Simulation summary

At the revTPSS level, Cu2MnIn intermetallic (No. 225) shows a formation energy of 0.03 eV per atom. At the DFT-r2SCAN level, natrotantite (Na2Ta4O11) shows a lattice constant a of 6.212 Å and a lattice constant c of 36.685 Å. In the lab, it shows a = 6.209, c = 36.619 Å (natrotantite). At the DFT-PBE level, KLuW2O8 (C2/c) shows a highest phonon at Γ with LO-TO splitting of 907 cm⁻¹. According to DFT-r2SCAN, TiMn2 Laves phase has a spin moment of Mn of 2.88 μB.